Formula & Space group & Case & Method & Calculated direct gap E$_g$,dir [eV] \\
\hline
Zn$_2$SnGeO$_6$ & R3 & -0.8% equibiaxial strain in (0001) & vdW-DF-cx & 1.471 \\
GaB$_3$N$_2$As$_2$ & Pmm2 & - & GW (G₀W₀@PBE) & 1.543 \\